Computed values

Compound, Space group, Case, Theory, Result
LaMnCuGe2, I-4m2, (116) surface, r2SCAN, surface energy σ 1.09 J m-2
Na₈ZnMn₂O₃F₈, "P3m1, trigonal", -, r²SCAN+U, energy lowering from the most stable collinear to a spiral spin structure 4.1 meV per magnetic atom
Co-Sn compound CoSn₄, "Ccce, orthorhombic", -, r2SCAN, E_f 0.09 eV/atom
titanium ruthenium iridium oxide (TiRuIrO₆), "P4₂nm, tetragonal", -, r²SCAN+U, E_f -1.83 eV/atom